First-principles data

With r2SCAN on HSE06 geometries, we obtain for the (V_N + S_N) complex in c-BN (charge +1, spin 1/2, about Cs symmetry, nucleus: B with 3 N at 1.50 to 1.55 Å, with the most spin, mean of 2 alike) (remark: a lower, rearranged state exists; in a test radical the isotropic part was over 25% off the all-electron value) an isotropic ¹¹B hyperfine coupling a of 126 MHz and an axial ¹¹B hyperfine coupling b (A∥ = a + 2b) of 17.9 MHz.